Computed values

Crystal  Symmetry  System  Theory  Remark  Result
tau-Co₂₁Zr₂B₆  -  neutral interstitial B (Bᵢ), 29 atoms per supercell  PBE  -  density of states N(E) averaged over approximately EF ± 0.4 eV 0.971 states/eV per atom; spin polarisation of the electronic states near the Fermi level -39.45 %; total magnetization of the cell 18.02 μB; maximum atom-resolved spin moment 1.653 μB
AlGa₃In₂P₆  P3m1, trigonal  neutral Ga monovacancy (V_Ga) (site 2 of 3), 36 atoms per supercell, pure elements as reference  PET-OMat-S (machine-learned potential)  -  E_form 4.2 eV
Pt2NiCuAl5  P3m1  (11-20) surface, 6.1 Å film  PBEsol  -  average distance from each atom to its closest neighbor 2.425 Å; separation of the film's two opposite outermost atomic planes 4.435 Å; minimum nearest-neighbour distance 2.354 Å
Ru  Im-3m  -  MACE-MPA-0 (machine-learned potential)  -  elastic stiffness c11 16.38 GPa; elastic stiffness c12 347.1 GPa; elastic stiffness c44 150.7 GPa
AgMo₂KC₂  P6̄m2, hexagonal  neutral Ag monovacancy (V_Ag), 24 atoms per supercell, pure elements as reference  PBE  -  E_form 1.4 eV
WGeSi  Cm, monoclinic  -  r2SCAN  doubtful: it includes the strain energy of another functional's geometry  formation energy per atom -0.1 eV atom⁻¹
Ag₃SbSe₃  R3c, rhombohedral  -  LAK  doubtful: it includes the strain energy of another functional's geometry  formation energy per atom -0.2 eV atom⁻¹
Al₂ScGaB₂N₆  Cm, monoclinic  -  PBE  -  electron effective mass 0.97 m0
Cd2TeSe  P-4m2  In substituting for Cd, 1 in 16  r2SCAN  doubtful  energy of substitution 0.8 eV
IrRuO₄  P4̄2₁m, tetragonal  -  MACE-MPA-0 (machine-learned potential)  -  arithmetic mean of the Voigt and Reuss shear moduli 82.46 GPa; Hill-averaged Young's modulus 222.6 GPa; elastic stiffness c11 279.1 GPa; elastic stiffness c12 220.2 GPa; elastic stiffness c13 203.7 GPa; elastic stiffness c33 450.4 GPa
PtAsBr  P3m1, trigonal  2D sheet, thickness of 2 layers  PBE+D3(BJ)  -  cleavage energy Ecl 0.5 J/m^2
Ga2AlPAs2  P3m1  (11-20) surface, 4.0 Å film  LDA  -  electron affinity (EA) 3.8 eV
As₃P  Cm, monoclinic  -  PBE+D3(BJ)  -  formation energy per atom 0.1 eV atom⁻¹
GaAl₃P₄  P4̄3m, cubic  -  PBE+D3(BJ)  -  enthalpy of mixing ΔH_mix from the F4̄3m end members AlP and GaP 1.956 meV per atom
InTi₂C(112̄0) surface  P6₃/mmc, hexagonal  4.7 Å slab  PBEsol  -  work function φ 3.8 eV
TaPbSe2  P-6m2  -  PBE  -  density of states N(E) averaged over approximately EF ± 0.2 eV 0.422 states/eV per atom; ⟨vF⟩ 5.152 10⁵ m/s